[rev-vdW-DF2//r2SCAN+rVV10] amorphous SiO2 with 4.1×10¹⁴ OH/cm², bis(cyclopentadienyl)cobalt adsorbed on a full inhibitor layer of acetic acid (bound by AcOH + OH* → C2H3O2* + H2O; 3.4 per nm²), simulation cell cross-section 1.45 nm² (remark: not checked against measurements; one patch of a glass that a learned potential made; the slab has a lower form): adsorption energy of the intact molecule, negative when bound = -0.54 eV
[rev-vdW-DF2//r2SCAN+rVV10] clean W(110), tetrakis(dimethylamido)hafnium adsorbed on a full inhibitor layer of chlorotrimethylsilane (bound by SiMe3Cl → SiC3H9* + Cl*; 2.0 per nm²), simulation cell cross-section 1.48 nm² (remark: not checked against measurements; the inhibitors move aside, over an unknown barrier): adsorption energy of the intact molecule, negative when bound = -0.83 eV
[optB88-vdW//r2SCAN+rVV10] amorphous Si3N4 with 4.3 NH2 and 4.3 NH per 100 Å² of surface, MoF6 adsorbed, simulation cell cross-section 1.16 nm² (remark: not checked against measurements; one patch of a glass that a learned potential made; the slab has a lower form): adsorption energy of the intact molecule, negative when bound = -1.14 eV
[optB88-vdW//r2SCAN+rVV10] clean Ru(0001), 1,2-ethanedithiol adsorbed, simulation cell cross-section 1.01 nm² (remark: not checked against measurements): adsorption energy of the intact molecule, negative when bound = -2.36 eV